When interstitial Li in monoclinic HfO2 (space group P21/c) (net spin 0 μB at charge +1 and 1 μB at charge 0) is calculated with r²SCAN (remark: one charge is never the lowest (negative U); from an extrapolated curve; such barriers missed their lab check, and real ones can be far lower), the classical capture barrier from the configuration-coordinate curves (electron capture at charge +1) is 0.16 eV and the Marcus capture barrier (electron capture at charge +1) is 0.18 eV.
We ran DD-r2SCAN on a C interstitial defect in β-trisilicon tetranitride (net magnetization 1 μB (q = -3), 0 μB (q = -4), metastable geometry for q = -3) (remark: one charge is never the lowest (negative U); the same atoms are lower as another defect; an unsure charge correction; such barriers missed their lab check, and real ones can be far lower) and found that its classical capture barrier from the configuration-coordinate curves (electron capture at charge -3) is 0.05 eV, its Marcus capture barrier (electron capture at charge -3) is 0.10 eV and its Marcus capture barrier (hole capture at charge -4) is 1.61 eV.